First-principles data

Compound  Space group  Method  net magnetic moment μ [μ_B/atom]
spinel MgIn2O4  Fd-3m  DFT-r2SCAN  0.0
BiClO2Pb  P4/mmm  DFT-r2SCAN  0.0